Computed values

K2H2VOF5 [C2/c] | DFT-PBEsol | maximum spin magnetic moment on a single atom 1.576 μ_B
L21 Co2FeAl, point defect Ag_Al, substituted fraction x = 1/8 | PBEsol+DMFT | largest lasting magnetic moment of any d shell in the paramagnetic regime 2.581 μ_B | maximum instantaneous local moment of a d shell 2.788 μ_B
VCdI4, point defect Va_Cd⁰ in a sheet, supercell of 36 atoms | HSEsol | EA 5.38 eV
In3Se3S [R-3m] | DFT-PBEsol | speed of sound (longitudinal, polycrystalline) 3.473 km/s | polycrystalline shear wave velocity 1.317 km/s | Debye temperature (elastic) 149.6 K